Calculated properties

| formula | symmetry | case | functional | result | expt. |
|---|---|---|---|---|---|
| AlAuPd₂ | I4/mmm | - | r2SCAN | formation energy -0.56 eV/atom | - |
| Ca2C3 | C2/m | N on C's site | derived from HSE06, and from a hydrogen-like model (on r²SCAN+rVV10's band mass), and from the study of a defect (r²SCAN+rVV10, against HSE06's band edges) | formation energy of the ionised donor at the conduction-band bottom 0.92 eV | - |
| Ti₅N₄(-221) | P-1 | - | r2SCAN | work function 3.05 eV | - |
| magnesium sesquicarbide | C2/m | - | r2SCAN | bulk modulus 117 GPa | bulk modulus 103 GPa (β, monoclinic) |
| TaAuK₂O₄ | P4/mmm | - | r2SCAN | shear modulus 54 GPa; Young's modulus 142 GPa | - |
| Al₂Ti₂HfN₂(0001) | P-3m1 | - | learned potential, on a structure that it relaxed and DFT didn't | adsorption energy of CO by a learned potential, on a structure that it relaxed and DFT didn't -0.85 eV | - |
| Ag₂Nb | Cmme | - | r2SCAN | net magnetic moment 0.00 μB/atom | - |
| KNaGa2O4 | I-4 | Mg on Ga's site | the study of a defect (r²SCAN, against HSE06's band edges, with one trapped carrier's self-interaction removed) | defect's formation energy in mid-gap, under the growth that favours it 0.66 eV | - |
| W₃Te₂Se₄ | Cmcm | - | r²SCAN+rVV10 | shear modulus 34 GPa; Young's modulus 81 GPa | - |
| SnBe₈Mg₃Te₁₂ | P1 | - | HSEsol | computed band gap with spin-orbit coupling 1.24 eV; density 4.88 g/cm³; energy above competing phases 88 meV/atom | - |
| Pd₂Ru₃Ta₄(001) | I4/mmm | - | the study of adsorption in HSE06 (starting from r²SCAN's structures) | adsorption energy of H by HSE06 -0.10 eV; adsorption energy of CO by HSE06 -0.64 eV; adsorption energy of H less that of CO by HSE06 0.53 eV | - |
| scandium oxide | Pna2₁ | Fᵢ | r²SCAN, against HSE06's band edges | defect's donor level, below the conduction-band bottom 4.19 eV; defect's deepest level, from the nearer band edge 1.81 eV; defect's acceptor level, above the valence-band top 1.81 eV | - |
| Pb₂SF₂(001) | I4/mmm | - | r²SCAN+rVV10 | surface energy 0.42 J/m2 | - |
| Ti₂HfAgS₆ | P-31m | - | r2SCAN | density 4.72 g/cm³; energy above competing phases 23 meV/atom; cohesive energy 5.05 eV/atom; states at Fermi level 0.39 per eV per atom | - |
| Ni16CuGa7Al8 | Cmm2 | - | r2SCAN | formation energy -0.51 eV/atom | - |
| IrCo₃Ge₆Te₂ | P1 | - | r2SCAN | volume 17.8 Å³/atom | - |
| Ti2Se3S3 | Pm | - | the study of doping limits (r²SCAN+rVV10, against HSE06's band edges) | p-type doping limit above the valence-band top -0.15 eV; n-type doping limit below the conduction-band bottom -0.41 eV | - |
| Ga₂AgNaO₄ | Pc | - | HSE06 | volume 13.5 Å³/atom | - |
| Rb2Pb2O3 | I213 | - | r2SCAN | computed least direct gap 2.18 eV | - |
| ZrSiSe | I4/mmm | - | r²SCAN+rVV10 | density 5.93 g/cm³; energy above competing phases 52 meV/atom; cohesive energy 5.69 eV/atom; states at Fermi level 0.22 per eV per atom | ZrSiSe (tetragonal, P4/nmm): density 5.98 g/cm³ (X-ray density) |
| NbBaO₃ | Cmcm | - | r²SCAN+rVV10 | bulk modulus 176 GPa | - |
| Zr₆Hf₃N | Cmc2₁ | - | r2SCAN | formation energy -0.41 eV/atom | - |
| TaNa₃Se₄ | I-43m | - | r²SCAN+rVV10 | density 4.64 g/cm³; energy above competing phases 23 meV/atom; cohesive energy 3.96 eV/atom | - |
| AlCu₄Ho | Cmmm | - | r2SCAN | shear modulus 57 GPa; Young's modulus 147 GPa | - |
| La3InAs3 | P4/nmm | - | r2SCAN | net magnetic moment 0.00 μB/atom | - |
| MgKTeCl | P2₁/c | - | r²SCAN+rVV10 | volume 29.8 Å³/atom | - |
| Hf₈PdGe₄Te₈ | R-3m | - | r2SCAN | bulk modulus 59 GPa | - |
| SnIn₄Pt₆Nb₂Hf₄Sb | C2 | - | r2SCAN | shear modulus 51 GPa; Young's modulus 137 GPa | - |
| SOD-zinc oxide | - | - | HSE06 | computed least direct gap 2.70 eV | ZnO (P63mc): band gap 3.44 eV (0 K, direct) |
| Ru₄Ta₄HfMg₅Na₂ | P4mm | - | PBEsol | computed band gap 0.00 eV | - |
| FeMn | Pm-3m | - | r2SCAN | density 7.26 g/cm³; cohesive energy 3.81 eV/atom; states at Fermi level 0.521 per eV per atom | - |
| AgCuPt₂(0001) | R-3m | - | learned potential, on a structure that it relaxed and DFT didn't | adsorption energy of O by a learned potential, on a structure that it relaxed and DFT didn't 1.81 eV; adsorption energy of OH by a learned potential, on a structure that it relaxed and DFT didn't 0.83 eV; adsorption energy of O less that of OH by a learned potential, on a structure that it relaxed and DFT didn't 0.98 eV | - |